* Al(CH₃) overlayer on Mo(111), 1.2 nm² cell: r2SCAN+rVV10//rev-vdW-DF2 (remark: not checked against measurements; at best metastable in rev-vdW-DF2) average formation energy per adsorbate at a coverage of 11.6 nm⁻², relative to bulk Al and gas-phase CH₄ and H₂ -0.52 eV, average formation energy per adsorbate at a coverage of 12.5 nm⁻², relative to bulk Al and gas-phase CH₄ and H₂ -0.41 eV
* amorphous InGaZnO4 of low density (4.75 g/cm³), O atom (bonded to 2 In and 1 Ga; 2.58 Å from the defect) at interstitial H (charge -1; as a hydroxyl; nearest metals Ga at 2.3 Å, In at 2.6 Å, Zn at 3.0 Å, Ga at 3.1 Å and In at 3.1 Å): LAK on r2SCAN geometries (remark: such values missed their lab check; a learned potential made the glass; metals trap two of the electrons, and in HSE06 such forms are almost never as stable as charge +1) ¹⁷O quadrupole coupling constant (C_Q) 4.84 MHz
* gaseous SO2(OH), name: hydroxodioxosulfur: ωB97M-V//ωB97X-D3(BJ) oxygen 2p content of the orbital containing the added electron in the relaxed negative ion 63 %, sulfur 3p content of the orbital containing the added electron in the relaxed negative ion 16 %, sulfur 3s content of the orbital containing the added electron in the relaxed negative ion 12 %, proportion of the added electron's orbital lying outside the occupied shells of the free atoms at the optimized anion geometry 6 %, rms radius of the anion orbital holding the extra electron after geometry relaxation 1.6 angstrom
* Al(C₂H₅)* + H* → Al* + C₂H₆* on Al/Ni-terminated NiAl(110): r2SCAN+rVV10//rev-vdW-DF2 (remark: the same calculation in rev-vdW-DF2 missed its lab check) activation barrier from reactants adsorbed at infinite separation 1.87 eV
* gas-phase oxidative-addition pathway from IrCl(CO)₂ + NH₃ to IrH(NH₂)Cl(CO)₂: CCSD(T)//ωB97X-D3(BJ) (remark: the same calculation in ωB97M-V missed its lab check on activation energies; its basis overbinds saddles with such heavy atoms, so the barrier is probably too low) ΔH‡(298 K) relative to separated reactants on the singlet surface 10.2 kJ mol⁻¹
* amorphous SiO2 with 4.1 OH per nm², carrying the product of O-H* + Ru(dmpd)2 → O-Ru(dmpd)* + Hdmpd, H2 adsorbed, 1.45 nm² cell, gas at 10 Pa: transition-state theory on HSE06-D3(BJ)//r2SCAN+rVV10 (remark: not checked against measurements; one patch of a glass that a learned potential made; the precursor's own reaction is doubtful; the slab has a lower form) base-10 logarithm of the equilibrium fractional coverage of the intact adsorbate at 250 °C, without reactions -5.7
* Fe-doped tetragonal (P42/nmc) Hf₀.₅Zr₀.₅O₂ with Fe on 12.5% of cation sites and compensating vacancies on 3.12% of O sites, stress-free, one quasi-random Hf14Zr14Fe4O62 cell: HSE06 on r2SCAN+rVV10 geometries (remark: not checked against measurements; the tetragonal cell is distorted, and is tetragonal only on average) highest occupied level relative to that of the polar Pca2_1 phase, aligned at the anions 0.06 eV, CBM position referenced to the CBM of the polar Pca21 phase, using anion alignment 0.06 eV
* an isolated pair of neutral V and Ag atoms, lowest electronic state found, head-on collision, by centre-of-mass energy: scalar-relativistic Hartree-Fock (remark: not checked against measurements) minimum interatomic separation R_min in a collision at 1 eV 2.197 angstrom, minimum interatomic separation R_min in a collision at 3 eV 1.971 angstrom, minimum interatomic separation R_min in a collision at 10 eV 1.659 angstrom, minimum interatomic separation R_min in a collision at 30 eV 1.365 angstrom, minimum interatomic separation R_min in a collision at 100 eV 1.059 angstrom, minimum interatomic separation R_min in a collision at 300 eV 0.819 angstrom